Computed values

crystal, space group, functional, remark, enthalpy of mixing ΔH_mix from the Fm-3m end members HoN and YN [meV atom⁻¹]
yttrium holmium nitride YHo3N4, "Pm-3m, No. 221", DFT-PBE, doubtful: it includes the strain energy of another functional's geometry, 6.751